Calculated properties

HSE06 with spin-orbit coupling predicts that BiRuIrTeSeS (#4) has an overall share of the conduction edge's spins on one axis in HSE06 of 73 %, a valley splitting of the valence edge in HSE06 of 0.000 meV and an excess of the least direct gap over the band gap with spin-orbit coupling in HSE06 of 0.73 eV.